{"compound": "SrAgGe3", "space_group": "I4mm, no. 107", "method": "HSE06", "remark": "doubtful: differences from other cells or methods may come from unequal k-meshes, smearings or other settings; without LO-TO splitting", "top optical phonon [cm-1]": 218}
{"compound": "CdB2ZrS3O3", "space_group": "P1, no. 1", "method": "MACE-MPA-0 (machine-learned potential)", "bulk modulus [GPa]": 34}
{"compound": "LaPdSi", "space_group": "P63/mmc, no. 194", "method": "PBEsol", "phonon-limited resistivity at 300 K [μΩ cm]": 56.9}
{"compound": "Sc3Pb", "space_group": "P63/mmc, no. 194", "method": "PBEsol", "density of states within about 0.2 eV of the Fermi level [states/eV per atom]": 1.939, "shear modulus (Hill average) [GPa]": 33.34, "Young's modulus (Hill average) [GPa]": 85.95, "elastic constant C11 [GPa]": 101.7, "elastic constant C12 [GPa]": 50.67, "elastic constant C13 [GPa]": 47.51}